We ran PBEsol on Fe adatom at a close-packed Rh(100) step and found that its distance to the nearest Rh atom at the step's foot is 2.42 Å, its Bader charge at the step's foot is 0.52 e and its magnitude of the Hirshfeld-partitioned spin moment at the step foot is 3.24 μB.